1. PbCd2SeTe2 in Cm: DFT-PBEsol mean atomic volume 34.2 Å^3/atom
2. ErZnPb in #216, (001)-plane biaxial strain: -1.5%: DFT-PBEsol (remark: not the ground state) mean atomic volume 24.0 Å^3/atom
3. ordered Sn0.3125Ge0.6875 in #6, (001)-plane biaxial strain: +1.6%: DFT-PBEsol mean atomic volume 27.1 Å^3/atom
4. Zn4SSe2Te in Pm: DFT-PBE mean atomic volume 24.1 Å^3/atom